Computed values

Calculations on Ca5Mg3C16 (Fmmm) with PET-OMAD-S (machine-learned potential) yield a cell volume per atom of 15.3 Å³/atom.

With WC, we obtain for the (100) PtAgCu2 surface (#139) (8.0 Å thick film) a work function of 4.79 eV.

With SOGGA, we obtain for the (100) Sc2Ni2Si surface (#71) (7.8 Å thick film) (remark: doubtful: it includes the strain energy of another functional's geometry) a surface formation energy of 2.00 J/m^2.

With BEEF-vdW, we obtain for Br substituting for Se (site 3 of 4) in Pt5Se8Te2 (P-3m1) (1 in 24) a DOS within ~0.4 eV of EF of 0.289 states/eV per atom.

Calculations on the (001) surface of Ba2AuO4 (I4/mmm) (19.3 Å film) with r2SCAN yield a surface formation energy of 0.56 J/m^2.

With r2SCAN, we obtain for Cl substituting for O in ScAl2CNO (R-3m) (1 in 8) a cell length a of 3.231 Å, a cell length c of 45.26 Å, an avg. dopant–NN distance of 2.403 Å and a ΔV_atom/V_atom of 2.235 %.

Calculations on S-site P in a sheet of MoSSe (substituted fraction x = 1/12) with r2SCAN yield a substitutional energy of 1.89 eV.

With PBEsol, we obtain for the (110) Sr2ZnPAs surface (#36) (8.2 Å thick film) a calculated energy band gap of 1.08 eV.

With PBEsol+D3, we obtain for Na3Cu3P2Se4S4 (P1) (remark: doubtful) a harmonic mean of the directional hole effective masses of 1.105 m_e.

With r²SCAN+SOC, we obtain for the (010) CuInGa3 surface (#11) (3.9 Å thick film) (remark: doubtful) a DOS within ~0.2 eV of EF of 0.303 states/eV per atom.

Calculations on Mg-site Re in cubic magnesium dioxide (substituted fraction x = 1/8) with PBEsol yield a total spin moment per cell of 1.048 μB and a maximum local spin moment of 0.510 μB.

Calculations on the (010) Ti4FeNi surface (#65) (14.3 Å thick film) with PBEsol+DMFT yield a maximum long-time d-shell magnetic moment in the paramagnetic phase of 0.453 μB, a highest instantaneous on-site magnetic moment of the d electrons of 1.753 μB and a quasiparticle mass enhancement 1/Z of 1.360.

Calculations on Rb4TlF5 (I4) with LDA yield a calculated max. energy gap near EF of 4.338 eV and a calculated gap between the highest occupied and lowest unoccupied levels of 4.338 eV.

Calculations on the (11-20) BaCaZn2Sn2 surface (#164) (7.0 Å thick film) with PBEsol yield an average distance from each atom to its closest neighbor of 2.889 Å, a film thickness t from the outermost nuclear positions of 5.046 Å and a shortest nearest-neighbor distance of 2.683 Å.

With PBEsol, we obtain for Ba-site Lu in Ba2RuN2 (#139) (substituted fraction x = 1/10) a substitutional energy of -0.72 eV.

Calculations on a neutral Al-site vacancy (site 1 of 3) in InGa3Al3N7 (#160) (42-site supercell, all Δμ = 0 relative to the elemental phases) with PBEsol yield an E_form of 8.96 eV.

Calculations on Mg-site Au (4-fold site) in MgV2O4 (#160) (substituted fraction x = 1/4) with r²SCAN+rVV10 yield a DOS within ~0.4 eV of EF of 0.349 states/eV per atom, a spin polarisation of the electronic states near the Fermi level of 99.98 %, a total spin moment per cell of 15 μB and a maximum local spin moment of 1.664 μB.

Calculations on ZrAg4 (#87) with PBEsol yield a DOS within ~0.2 eV of EF of 0.415 states/eV per atom.

With r²SCAN+SOC, we obtain for Co-site Sb in dicobalt carbide (Co2C) (#58) (substituted fraction x = 1/16) a DOS within ~0.4 eV of EF of 0.786 states/eV per atom.

With PBEsol+D3(BJ), we obtain for In2GaP2As (#8) a calculated minimum vertical band gap of 0.338 eV.

With r2SCAN, we obtain for a neutral Sc-site vacancy (11-fold site) in Sc5Ge3 (#69) (32-atom supercell, Ge-rich conditions) an E_form of 0.79 eV.

Calculations on the (001) Pb2RuBiO6 surface (#14) (16.6 Å thick film) with r2SCAN (remark: not the ground state) yield a calculated energy band gap of 0.42 eV.

Calculations on CaMg3F8 (#71) with HSE06 yield a K0 of 89 GPa.

Calculations on Zr3InN (Cmcm) with optB88-vdW yield a DOS within ~0.4 eV of EF of 0.616 states/eV per atom.

Calculations on RbK2ReO4 (#82) with MACE-MPA-0 (machine-learned potential) yield a ΔEf of -1.76 eV atom⁻¹.

With PBEsol, we obtain for a neutral Ni-site vacancy (site 2 of 2) in Ni3O4 (#65) (cell size N_atoms = 28) (remark: doubtful) a DOS within ~0.4 eV of EF of 0.434 states/eV per atom, a total spin moment per cell of 0.021 μB and a maximum local spin moment of 1.212 μB.

With PET-OMat-S (machine-learned potential), we obtain for CuAg3TiTe4 (#23) a transverse sound velocity vt of the polycrystalline aggregate of 1.533 km/s and a ΘD (elastic) of 167.5 K.

Calculations on a slab cut parallel to the (10-10) plane of Ag2CrO2 (thickness ~10 Å, Cu replacing the outermost Ag atoms) with HSE06 yield a magnetization M of 0.57 μB/atom.

Calculations on Pt-site Ga (next to 4 Al and 8 Pt) in ScPt6Al (#123) (substituted fraction x = 1/24) with PBEsol yield a DOS within ~0.4 eV of EF of 0.450 states/eV per atom.

With HSE06, we obtain for Ti2TaSn (#131) a DOS within ~0.4 eV of EF of 1.120 states/eV per atom.

With HISS, we obtain for TiNb3 (#123) a DOS within ~0.4 eV of EF of 1.213 states/eV per atom.

With HSE06, we obtain for WMo2Ru3 (#187) (remark: doubtful: it includes the strain energy of another functional's geometry) a ΔEf of 0.12 eV atom⁻¹.